Computed values

With rev-vdW-DF2, we obtain for AlHI2 adsorbed on Cu(111) (remark: this method missed its lab check) an adsorption energy (negative if bound) of -2.22 eV and a formation energy (against Al(s), HI(g) and H2(g)) of -3.65 eV.
Calculations on the gas-phase dissociation AlH(OMe)2 → Al(OMe)2 + H with B2GP-PLYP-D3(BJ)//ωB97X-D3(BJ) (remark: not checked against measurements) yield a bond dissociation energy at 0 K of 3.58 eV.
With r2SCAN+rVV10, we obtain for the reaction Ru(EtCp)2 → Ru(EtCp)* + EtCp* (Ru(EtCp)2 = bis(ethylcyclopentadienyl)ruthenium) on amorphous HfO₂ with 6.7 OH/nm² (1.19 nm² cell) (remark: not checked against measurements; one patch of a glass that a learned potential made) a reaction energy (from the separated reactants to the adsorbed products) of 1.53 eV.
Calculations on an H atom (neighbours Ga at 1.58 Å (which has 3 O), In at 2.01 Å (5 O); nearest O at 2.49 and 2.53 Å) at an O vacancy holding two H (charge +2; as one H on metal and a hydroxyl; the missing O was bonded to 1 In and 2 Ga; nearest metals Ga at 1.6 Å, In at 2.1 Å, Ga at 2.7 Å, Ga at 3.0 Å and In at 3.2 Å) in amorphous In-Ga oxide (In:Ga = 1:1) with HSE06 on r2SCAN geometries (remark: such values missed their lab check, which had only other elements; a learned potential made the glass) yield a quadrupole coupling C_Q of ²H of 0.083 MHz and a field-gradient asymmetry η of 0.25.
Calculations on the gas-phase dissociative ionization e⁻ + CuCl(NCMe) → Cu(NCMe)⁺ + Cl + 2 e⁻ (NCMe: acetonitrile) with r2SCAN-D4//ωB97X-D3(BJ) (remark: not checked against measurements) yield a thermochemical threshold energy at 0 K of 11.04 eV.
Calculations on a C atom (bonded to 3 H and Ga) of intact adsorbed GaMe on hydroxylated α-Al2O3(0001), with 15.3 bridging OH per nm² (coverage 0.73 per nm²) with PBEsol ΔSCF on r2SCAN+rVV10 geometries (remark: not checked against measurements) yield a core-level C 1s binding-energy shift (relative to C bonded to 3 H and Ga in gaseous GaMe) of -1.55 eV.
With optB88-vdW//rev-vdW-DF2, we obtain for Al(CH₃)₂BrCl(ads) → Al(CH₃)BrCl(ads) + CH₃(ads) on Al₃Ta(110) with Al termination (remark: this method puts whole depositions too far uphill) a reaction energy (each species adsorbed separately) of -0.33 eV.
With RPBE on rescaled r2SCAN geometries, we obtain for Cl at a vacancy trap on the Co sublattice of cobalt aluminide (CoAl) (space group Pm3̄m) (Cl next to 8 Al and 5 Co) (remark: not checked against measurements; run without spin, though r2SCAN would give the crystal moments; the small cell strains the interstitial, raising its energy) a binding energy of interstitial Cl to the vacancy (positive if they attract, without zero-point energy) of 3.50 eV and a binding energy of interstitial Cl to the vacancy (positive if they attract, with zero-point energy from r2SCAN) of 3.54 eV.
With BEEF-vdW on rescaled rev-vdW-DF2 geometries, we obtain for one Sn atom filling a single Ni vacancy 0.2 Å beneath the Al/Ni-terminated (110) facet of NiAl (Sn relaxes off the site) (remark: the same calculation in rev-vdW-DF2 missed its lab check on pure metals) a substitution energy (Sn taken from solid α-Sn, Ni returned to ferromagnetic solid Ni) of 0.34 eV and a segregation energy (from the like site 4.2 Å deep, negative if this site is favored) of -3.33 eV.
Calculations on the etch step (*O)2Si(OH)2 + H2O(g) + H2O(g) → (*O)Si(OH)3 + *OH + H2O(g) (H2O breaking the Si-O back bond, with a second H2O as the proton's relay; once the site has reacted with 1 H2O) on amorphous SiO₂ with a surface OH density of 4.1 nm⁻² (at the Si that starts bonded to O at 1.62, O at 1.63, O at 1.63 and O at 1.64 Å, whose 1.63 Å bond breaks, 1.45 nm² cell) with r2SCAN+rVV10 (remark: one patch of a glass that a learned potential made; one site of one small amorphous model; the surface is metastable, as it has a lower form) yield a highest occupied level of the slab (after the step, with any gaseous product gone, relative to vacuum) of -7.85 eV, a lowest unoccupied level of the slab (after the step, with any gaseous product gone, relative to vacuum) of -1.73 eV and a change in the cell's outward dipole (after the step, with any gaseous product gone, from the surface before the step) of 0.15 e Å.
With ωB97M-V//ωB97X-D3(BJ), we obtain for the gas-phase dissociative electron attachment e⁻ + BCl2(OiPr) → BCl2⁻ + OiPr (remark: not checked against measurements) a thermochemical threshold energy at 0 K of 4.53 eV.
Calculations on the product complex of the gas-phase ligand exchange Rh(cod)Cp + AlH3 → RhH(cod) + AlH2Cp (singlet; cod: 1,5-cyclooctadiene) with r2SCAN-D4//ωB97X-D3(BJ) (remark: not checked against measurements) yield an enthalpy at 298 K relative to the separated reactants of -100.3 kJ/mol.
With PBE0-D3(BJ)//ωB97X-D3(BJ), we obtain for the gas-phase dissociative electron attachment e⁻ + BeCl2 → BeCl + Cl⁻ (remark: not checked against measurements) a thermochemical threshold energy at 0 K of 1.91 eV.
Calculations on an F atom (in C4F5; bonded to C; one of 4 alike) of reacted hexafluorobutadiene (split into C4F5 (on Ti) and F (on Ti)) on pristine TiN (100) facet (coverage 0.86 per nm²) with RPBE ΔSCF on r2SCAN+rVV10 geometries (remark: its lab check passed, but had no case like this; other products may be lower; the hole is probably overscreened in this small cell; a charge-transfer final state, so the main line may lie higher) yield a core-level F 1s binding energy (from the Fermi level, calibrated to one measured line) of 688.54 eV.
With DFT (r2SCAN), we obtain for a •Si≡C3 center with O added close to the SiO₂/4H-SiC{0001} interface (0.8 Å into the 4H-SiC from interface 1, the Si face, (0001), of 4H-SiC against SiO2) (remark: one site in one model; the site was built around H, so may be tight; a lower structure may be missing; the passivant also bonds to other atoms; not checked against measurements) a passivation reaction energy (negative if exothermic) exchanging atoms with O2 molecules (Fermi level at mid-gap of 4H-SiC) of -3.20 eV and a passivation reaction energy (negative if exothermic) from H2O, releasing H2 (Fermi level at mid-gap of 4H-SiC) of -0.72 eV.
With DFT (r2SCAN), we obtain for an In atom (bonded to 6 O; 2.70 Å from the defect) at interstitial H (charge +1; as a hydroxyl; nearest metals Zn at 2.4 Å, Zn at 2.6 Å, In at 2.7 Å, In at 2.9 Å and Zn at 3.0 Å) in a-InGaZnO (In:Ga:Zn = 5:1:6) (remark: such values missed their lab check, which had only other elements; a learned potential made the glass) a quadrupole coupling C_Q of ¹¹⁵In of -223 MHz and a field-gradient asymmetry η of 0.85.